Computed values

formula  system  method  remark  Bader charge of Ru (ground state) [e]  Bader charge of Ru (with the core hole, counting its charge) [e]
bare Ru(0001)  surface Ru atom (bonded to 9 Ru, and to Ru of the adsorbate; level with the adsorbate-free surface's top heavy atom) beside intact adsorbed RuCp2, coverage 0.99 per nm²  r²SCAN on r²SCAN+rVV10 geometries  partly dissociated, with a bond stretched by over 18%; at best metastable, as a reacted form is lower  0.01  -0.27